compound & symmetry & case & method & remark & result \\
\hline
ScAl3N4 & Cm & -1% biaxial strain in the (100) plane & PBE & - & hole mass (harmonic mean over directions) 3.350 m_e; energy relative to the unstrained cell 2.443 meV/atom; mean in-plane stress, positive in tension -3.341 GPa \\
cubic Pb$_{2}$HfZrO$_{6}$ & No. 225 & - & PBE & doubtful & hole mass (harmonic mean over directions) 0.735 m_e \\
cubic HfZr$_{3}$S$_{8}$ & No. 215 & - & AM05 & doubtful & hole mass (harmonic mean over directions) 0.693 m_e \\
monoclinic SnGeSi$_{2}$O$_{8}$ & No. 5 & - & PBE & - & hole mass (harmonic mean over directions) 3.498 m_e \\